| Compound | Case | Functional | Remark | Result |
|---|---|---|---|---|
| Mn_2 on clean TiN(100) | lowest form found, unreacted with the surface | PBEsol | the same calculation in r2SCAN+rVV10 missed its lab check | per-atom dissociation energy of the supported cluster into isolated adatoms 0.64 eV; detachment energy of one atom to an isolated adatom 1.27 eV; per-atom atomisation energy of the adsorbed cluster into gas-phase atoms, leaving the clean slab 2.49 eV |
| a 6-atom Co cluster on Si(111), with one CH3 on each top Si atom | lowest form found, unreacted with the surface | PBEsol | the same calculation in r2SCAN+rVV10 missed its lab check; an atom lies within the surface; includes the cost of raising sunken adatoms to the surface; a larger cell may hold a lower, longer shape; rests on an intact structure that is metastable against reacting with the surface | per-atom dissociation energy of the supported cluster into isolated adatoms -1.22 eV |